At the r2SCAN+rVV10 level, tetragonal (P42/nmc) ZrO2 with Ca on 3.12% of the cation sites and compensating vacancies on 1.56% of the O sites (clamped to the polar phase's (001) plane at +1% biaxial strain, in its own lowest orientation, one quasi-random Zr31CaO63 cell) shows a Z*(Ca), mean of 2.54 e, a Z*(Zr), mean of 5.38 e and a Z*(O), mean of -2.69 e. At the r2SCAN+rVV10 level, tetragonal (P42/nmc) Hf0.5Zr0.5O2 with Ca on 3.12% of the cation sites and compensating vacancies on 1.56% of the O sites (clamped to the polar phase's (111) plane at +2% biaxial strain, in its own lowest orientation, one quasi-random Zr16Hf15CaO63 cell) (remark: the tetragonal cell is distorted, and is tetragonal only on average) shows a Z*(Ca), mean of 2.53 e, a Z*(Hf), mean of 5.21 e, a Z*(Zr), mean of 5.33 e and a Z*(O), mean of -2.64 e.